Computed values

Within HSE06, BaHgP (space group P6_3/mmc) (remark: doubtful: it includes the strain energy of another functional's geometry) is found to have an energy of formation of -0.6 eV per atom.
AgAlO2 (space group R3m) was studied in RPA@r²SCAN (remark: doubtful: it includes the strain energy of another functional's geometry), where its energy of formation equals -1.8 eV per atom.
Within rMS-RPBEl, Au2Cu (space group Cmcm) (remark: doubtful: it includes the strain energy of another functional's geometry) is found to have an energy of formation of 0.0 eV per atom.
MnPd9Au2 (space group P4/mmm) was studied in BEEF-vdW, where its energy of formation equals -0.1 eV per atom.
Mg5Pd4Fe (space group P4/mmm) was studied in PBEsol, where its energy of formation equals -0.5 eV per atom.
Within RPA@r²SCAN, BaScAlO4 (space group Imma) is found to have an energy of formation of -3.2 eV per atom.
Within SCAN, ordered Si0.5Ge0.5 (space group I-4m2) is found to have an energy of formation of 0.4 eV per atom.
SrOsF6 (space group R-3m) was studied in r2SCAN, where its energy of formation equals -2.8 eV per atom.
Within LDA, InNiSb (space group F-43m) is found to have an energy of formation of -0.1 eV per atom.
Sc4PtAuAg6 (space group I4mm) was studied in r²SCAN+rVV10+SOC, where its energy of formation equals -0.5 eV per atom.
Ti2Pd2GeSi (space group Pmc2_1) was studied in r²SCAN+D3(BJ)-ATM (remark: doubtful: it includes the strain energy of another functional's geometry), where its energy of formation equals -0.8 eV per atom.
anti-La2O3-type Mg3N2 was studied in vdW-DF3-opt1, where its energy of formation equals -0.8 eV per atom. In experiments on Mg3N2 (Ia-3), the formation enthalpy is -0.956 eV/atom (298 K).
Fe2Cu3Ge (space group P6_3/mmc) was studied in PBEsol, where its energy of formation equals 0.1 eV per atom.
Within TPSS, Mg2In3 (space group R-3m) (remark: doubtful: it includes the strain energy of another functional's geometry) is found to have an energy of formation of -0.1 eV per atom.
Within r²SCAN+rVV10, Pb4SnS4Te (space group R3m) is found to have an energy of formation of -0.6 eV per atom.
Within r²SCAN+SOC, TaNb2Mo3 (space group I4/mmm) (remark: doubtful: it includes the strain energy of another functional's geometry) is found to have an energy of formation of -0.2 eV per atom.
Within rVV10, NbRu3 (space group P6_3/mmc) is found to have an energy of formation of -0.1 eV per atom.
Within RPA@r²SCAN, MgPd2Ga (space group Fm-3m) is found to have an energy of formation of -0.7 eV per atom.
Within LAK, K2RbAsF6 (space group Fm-3m) is found to have an energy of formation of -2.6 eV per atom.
Hf6SnBi2 (space group P-62m) was studied in r²SCAN+SOC, where its energy of formation equals -0.2 eV per atom.
Mg3CdBeSeTe4 (space group Cm) was studied in PBEsol, where its energy of formation equals -0.7 eV per atom.
Within MACE-MPA-0 (machine-learned potential), Ti4IrNiAl6 (space group Imm2) is found to have an energy of formation of -0.5 eV per atom.
Li7Nb12N24 (space group P-1) was studied in PBEsol (remark: doubtful), where its energy of formation equals -0.6 eV per atom.
Within PBEsol, In4AlP4Sb (space group Imm2) is found to have an energy of formation of -0.2 eV per atom.